First-principles data

| crystal | space group | theory | result |
|---|---|---|---|
| CsVAt3 | P63/mmc | r2SCAN+rVV10 shifted to the HSE06 gap | refractive index perpendicular to the c axis at 589 nm 2.12; refractive index at 589 nm for light polarized along c 2.15 |
| BiIn2IrO8 | Cmmm | r2SCAN shifted to the HSE06 gap | n (E ∥ a, λ = 589 nm) 3.11; nb(589 nm) 2.43; refractive index at 589 nm for light polarized along c 3.32 |
| NaSeO2 | P2/c | r2SCAN+rVV10 shifted to the HSE06 gap | nb(589 nm) 1.81; refractive index at 589 nm for light polarized at 29° to a 2.02; index of refraction at 589 nm for light polarized 60° from the c-axis 2.96 |
| Pb4Zr3TiO12 | P1 | r2SCAN shifted to the HSE06 gap | refractive index n for 589 nm light polarised nearly perpendicular to (010) 2.38; index of refraction at 589 nm for light polarized 3° from the c-axis 2.44; refractive index at 589 nm for light polarized at 6° to a 2.44 |
| PbHClF2 | P21/m | r2SCAN shifted to the HSE06 gap with spin–orbit coupling | nb(589 nm) 1.93; refractive index at 589 nm for light polarized nearly perpendicular to the ab plane 1.98; refractive index at 589 nm for light polarized at 5° to a 2.07 |
| RbAuSe | Pmma | r2SCAN+rVV10 shifted to the HSE06 gap | n (E ∥ a, λ = 589 nm) 3.69; nb(589 nm) 2.03; refractive index at 589 nm for light polarized along c 2.60 |
| C18H26CuN4O4S2 | P-1 | r2SCAN+rVV10 shifted to the HSE06 gap | refractive index for 589 nm light polarised at an angle of 27° to the b-axis 1.61; refractive index at 589 nm for light polarized at 35° to a 1.76; index of refraction at 589 nm for light polarized 36° from the c-axis 1.81 |
| Zn2Ti3O8 | C2/m | r2SCAN shifted to the HSE06 gap | refractive index at 589 nm nearly normal to the bc plane 2.12; nb(589 nm) 2.31; index of refraction at 589 nm for light polarized 8° from the c-axis 2.34 |
| NaInBr4 | P212121 | r2SCAN+rVV10 shifted to the HSE06 gap | n (E ∥ a, λ = 589 nm) 1.91; nb(589 nm) 1.90; refractive index at 589 nm for light polarized along c 1.88 |
| γ-Cu3SbS3 | - | r2SCAN shifted to the HSE06 gap | n (E ∥ a, λ = 589 nm) 3.33; nb(589 nm) 3.13; refractive index at 589 nm for light polarized along c 3.46 |
| C7H12Cl3CuNO | P-1 | r2SCAN+rVV10 shifted to the HSE06 gap | refractive index at 589 nm for light polarized at 46° to a 1.56; refractive index at 589 nm for light polarized at 56° to a 1.81; index of refraction at 589 nm for light polarized 32° from the c-axis 1.84 |
| LaCoO3 | R-3c | r2SCAN+U shifted to the HSE06 gap | refractive index perpendicular to the c axis at 589 nm 2.65 |
| AgOF2 | C2 | r2SCAN+rVV10 shifted to the HSE06 gap | refractive index at 589 nm for light polarized at 14° to a 1.61; nb(589 nm) 1.81; index of refraction at 589 nm for light polarized 10° from the c-axis 2.24 |
| C8H8N2Se | P21/c | r2SCAN+rVV10 shifted to the HSE06 gap | index of refraction at 589 nm for light polarized 10° from the c-axis 1.70; nb(589 nm) 1.93; refractive index at 589 nm nearly normal to the bc plane 2.32 |
| Yb(H2SO4)2(HSO4)2 | P-1 | r2SCAN+rVV10 shifted to the HSE06 gap | index of refraction at 589 nm for light polarized 50° from the c-axis 1.51; refractive index for 589 nm light polarised at an angle of 10° to the b-axis 1.55; refractive index at 589 nm for light polarized at 33° to a 1.58 |
| Ba3BiPu2O9 | P-3m1 | r2SCAN shifted to the HSE06 gap | refractive index perpendicular to the c axis at 589 nm 2.45; refractive index at 589 nm for light polarized along c 2.44 |
| Bi2MnSe4 | C2/m | r2SCAN+rVV10 shifted to the HSE06 gap | refractive index at 589 nm for light polarized at 40° to a 4.65; nb(589 nm) 5.15; index of refraction at 589 nm for light polarized 13° from the c-axis 5.22 |
| NaBS2 | R-3c | r2SCAN shifted to the HSE06 gap | refractive index perpendicular to the c axis at 589 nm 2.26; refractive index at 589 nm for light polarized along c 1.82 |
| C10H11N3O5 | P-1 | r2SCAN+rVV10 shifted to the HSE06 gap | refractive index at 589 nm for light polarized at 8° to a 1.56; refractive index n for 589 nm light polarised nearly perpendicular to (010) 1.83; n(589 nm, E ⊥ ab) 2.00 |
| Ba2MnInS5 | Cmc21 | r2SCAN+rVV10 shifted to the HSE06 gap | n (E ∥ a, λ = 589 nm) 1.92; nb(589 nm) 2.58; refractive index at 589 nm for light polarized along c 2.47 |
| Rb3HoEr2O6 | C2/m | r2SCAN shifted to the HSE06 gap | n(589 nm, E ⊥ ab) 1.81; nb(589 nm) 1.87; n (E ∥ a, λ = 589 nm) 1.87 |
| CoIn(BO3)2 | R-3 | r2SCAN+U shifted to the HSE06 gap | refractive index perpendicular to the c axis at 589 nm 2.09; refractive index at 589 nm for light polarized along c 1.93 |
| BaPbGa4O8 | Imm2 | r2SCAN shifted to the HSE06 gap | n (E ∥ a, λ = 589 nm) 1.91; nb(589 nm) 1.94; refractive index at 589 nm for light polarized along c 1.93 |
| Na2O2·8H2O | C2/c | r2SCAN+rVV10 shifted to the HSE06 gap | nb(589 nm) 1.47; refractive index at 589 nm for light polarized at 47° to a 1.48; index of refraction at 589 nm for light polarized 19° from the c-axis 1.48 |
| TaNbS4 | Pm | r2SCAN+rVV10 shifted to the HSE06 gap | refractive index at 589 nm for light polarized nearly perpendicular to the ab plane 2.50; refractive index at 589 nm for light polarized at 4° to a 2.88; nb(589 nm) 3.11 |
| KLiCe2Se4 | Cmcm | r2SCAN+rVV10 shifted to the HSE06 gap | n (E ∥ a, λ = 589 nm) 2.26; nb(589 nm) 2.22; refractive index at 589 nm for light polarized along c 2.25 |
| BaPbIn2Br6 | R3 | r2SCAN+rVV10 shifted to the HSE06 gap | refractive index perpendicular to the c axis at 589 nm 2.27; refractive index at 589 nm for light polarized along c 2.33 |
| C13H11N3O2 | P-1 | r2SCAN+rVV10 shifted to the HSE06 gap | refractive index at 589 nm for light polarized at 30° to a 1.53; index of refraction at 589 nm for polarization perpendicular to the ac-plane 2.08; index of refraction at 589 nm for light polarized 44° from the c-axis 2.30 |
| YSb3O9 | Cmcm | r2SCAN shifted to the HSE06 gap | n (E ∥ a, λ = 589 nm) 1.90; nb(589 nm) 1.96; refractive index at 589 nm for light polarized along c 1.98 |
| YCrO4 | I4122 | r2SCAN+U shifted to the HSE06 gap | refractive index perpendicular to the c axis at 589 nm 2.48; refractive index at 589 nm for light polarized along c 2.59 |
| TlHg2AlCl4 | P1 | r2SCAN+rVV10 shifted to the HSE06 gap | refractive index at 589 nm for light polarized nearly perpendicular to the ab plane 2.18; refractive index for 589 nm light polarised at an angle of 6° to the b-axis 2.43; refractive index at 589 nm nearly normal to the bc plane 2.87 |
| SrPr2Al2O7 | I4/mmm | r2SCAN shifted to the HSE06 gap | refractive index perpendicular to the c axis at 589 nm 1.97; refractive index at 589 nm for light polarized along c 2.00 |